Computed values

PBEsol run on In_5 cluster on β-Si3N4(10-10) with 4.5 NH2 and 4.5 NH groups per nm², unreacted adsorbed state (remark: the same calculation in r2SCAN+rVV10 missed its lab check; the flat form isn't level) finished: energy change on going from the flat-lying to the heaped or upright form = -0.38 eV
r²SCAN+rVV10 run on a 3-atom Zn cluster on monolayer WS2, unreacted with the surface (remark: this method missed its lab check; the heaped form may be barely stable, or a saddle) finished: energy change on going from the flat-lying to the heaped or upright form = 0.76 eV